According to DFT-r2SCAN, TaMn2B4 in Immm, no. 71 has a density of 8.98 g/cm³, an energy above competing phases of -13 meV/atom, a cohesive energy of 6.17 eV/atom and a states at Fermi level of 0.24 per eV per atom.
According to r²SCAN+rVV10, MgHgSeS in P3m1, no. 156 has a density of 5.41 g/cm³, an energy above competing phases of 133 meV/atom and a cohesive energy of 2.93 eV/atom.
According to r²SCAN+U, Cu2Mn(AsO4)2 in P-1, no. 2 has a density of 4.86 g/cm³ and an energy above competing phases of 21 meV/atom.
According to DFT-r2SCAN, Ti6VO12 in R-3, no. 148 has a density of 4.64 g/cm³, an energy above competing phases of 41 meV/atom, a cohesive energy of 6.68 eV/atom and a states at Fermi level of 0.37 per eV per atom.
At the DFT-r2SCAN level, La2SiN3 in Cmce, no. 64 shows a density of 6.44 g/cm³, an energy above competing phases of 35 meV/atom, a cohesive energy of 5.99 eV/atom and a states at Fermi level of 0.31 per eV per atom.
At the r²SCAN+rVV10 level, LiCuGa2Te4 in I-4, no. 82 shows a density of 5.35 g/cm³, an energy above competing phases of 10 meV/atom and a cohesive energy of 3.24 eV/atom.
When GaGeTe (R-3m) is measured, the density is 5.46 g/cm³ (rhombohedral, calculated from lattice parameters, X-ray). According to r²SCAN+rVV10, α-GaGeTe has a density of 5.40 g/cm³, an energy above competing phases of -3 meV/atom and a cohesive energy of 3.48 eV/atom.
At the DFT-r2SCAN level, ZrTiAs2 in P-3m1, no. 164 shows a density of 6.22 g/cm³, an energy above competing phases of 44 meV/atom, a cohesive energy of 5.17 eV/atom and a states at Fermi level of 0.69 per eV per atom.
At the DFT-r2SCAN level, Sc3MgC4 in Immm shows a density of 3.55 g/cm³, an energy above competing phases of 30 meV/atom, a cohesive energy of 5.99 eV/atom and a states at Fermi level of 0.24 per eV per atom.
In the lab, ZnSiAs2 (I-42d) shows a density of 4.7 g/cm³ (chalcopyrite). At the DFT-r2SCAN level, chalcopyrite ZnSiAs2 shows a density of 4.71 g/cm³, an energy above competing phases of -106 meV/atom and a cohesive energy of 3.25 eV/atom.
According to DFT-r2SCAN, Li5Cu2Ni3O10 in P-1 has a density of 4.91 g/cm³, an energy above competing phases of 40 meV/atom and a cohesive energy of 4.33 eV/atom.
At the r²SCAN+rVV10 level, SnIrTe in P21/c, no. 14 shows a density of 10.79 g/cm³, an energy above competing phases of -8 meV/atom and a cohesive energy of 4.93 eV/atom.
At the DFT-r2SCAN level, TbHTe in P-6m2, no. 187 shows a density of 8.09 g/cm³ and an energy above competing phases of -103 meV/atom.
According to DFT-r2SCAN, YTi2Fe9 in P4/mbm, no. 127 has a density of 6.78 g/cm³, an energy above competing phases of -7 meV/atom, a cohesive energy of 4.75 eV/atom and a states at Fermi level of 0.55 per eV per atom.
In the lab, W2C (hexagonal) shows a density of 17.3 g/cm³ (theoretical (fully dense), approximate). According to DFT-PBEsol, W2C in Pbcn, no. 60 has a density of 17.09 g/cm³, an energy above competing phases of 66 meV/atom and a states at Fermi level of 0.47 per eV per atom.
According to r²SCAN+U, CaV3O8 in P21/m, no. 11 has a density of 3.53 g/cm³ and an energy above competing phases of 21 meV/atom.
According to DFT-r2SCAN, Y2MgZn3 in P-3m1 has a density of 5.30 g/cm³, an energy above competing phases of 31 meV/atom, a cohesive energy of 2.75 eV/atom and a states at Fermi level of 0.63 per eV per atom.
According to DFT-r2SCAN, MgScAlO4 in R3m, no. 160 has a density of 3.54 g/cm³, an energy above competing phases of 54 meV/atom and a cohesive energy of 6.33 eV/atom.
According to DFT-r2SCAN, Er2Ir3Si in R-3m has a density of 15.31 g/cm³ and a states at Fermi level of 0.54 per eV per atom.
At the DFT-r2SCAN level, LaTiN2 in P4/nmm shows a density of 6.21 g/cm³, an energy above competing phases of 56 meV/atom, a cohesive energy of 6.23 eV/atom and a states at Fermi level of 0.33 per eV per atom.
According to r²SCAN+rVV10, Zr2CuGe4 in Cmcm, no. 63 has a density of 7.46 g/cm³, an energy above competing phases of -6 meV/atom, a cohesive energy of 5.21 eV/atom and a states at Fermi level of 0.27 per eV per atom.
According to r²SCAN+rVV10, RePd3 in C2/m, no. 12 has a density of 14.40 g/cm³, an energy above competing phases of 46 meV/atom, a cohesive energy of 5.31 eV/atom and a states at Fermi level of 0.86 per eV per atom.
At the DFT-r2SCAN level, orthorhombic La2CoO4 in Cmce, no. 64 shows a density of 6.90 g/cm³, an energy above competing phases of 28 meV/atom and a cohesive energy of 6.37 eV/atom.
According to r²SCAN+U+rVV10, KCu3P3O8F6 in C2/c has a density of 3.54 g/cm³ and an energy above competing phases of 30 meV/atom.